compound & symmetry & functional & mean Bader charge (Cs) [e] & mean Bader charge (Mo) [e] & mean Bader charge (O) [e] \\
\hline
cesium dimolybdate (Cs$_{2}$Mo$_{2}$O$_{7}$) & C2/m, monoclinic & r²SCAN+rVV10 & 0.91 & 2.68 & -1.02 \\